{"formula": "Pb1 S2 Sn1", "sg": "P-1", "case": "Au at the Sn position (Au_Sn), 1 in 8", "xc": "hybrid DFT (HSE06)", "remark": "doubtful: the cells may differ in a second way, such as a distortion that only some of them made, so their differences needn't come from the stated change", "calculated max. energy gap near E_F [eV]": 0.813, "experiment": "undoped Pb1 S2 Sn1 (Pnma): optical gap 1.05 eV"}
{"formula": "fergusonite YNbO4", "sg": "C2/c", "case": "Sn substituting for Nb, 1 in 4", "xc": "DFT-PBEsol", "calculated max. energy gap near E_F [eV]": 3.610, "calculated E_LUMO − E_HOMO [eV]": 0.000, "experiment": "undoped YNbO4 (C2/c): optical gap 4.3 eV (luminescence excitation spectrum)"}
{"formula": "NaCl-type MgSe", "case": "Ti at the Mg position (Ti_Mg), 1 in 16", "xc": "HSEsol", "remark": "doubtful: the run may have ended in a false, metastable or unconverged electronic or spin state", "calculated max. energy gap near E_F [eV]": 1.216, "calculated E_LUMO − E_HOMO [eV]": 0.773, "experiment": "undoped MgSe (zincblende, F-43m): band gap 4.0 eV"}
{"formula": "tugtupite (Na4BeAlSi4O12Cl)", "case": "Cd at the Na position (Cd_Na), 1 in 8", "xc": "hybrid DFT (HSE06)", "calculated max. energy gap near E_F [eV]": 3.604, "calculated E_LUMO − E_HOMO [eV]": 1.267, "net magnetic moment of the simulation cell (spin only) [μB]": 1, "largest local magnetic moment (spin contribution) [μB]": 0.270}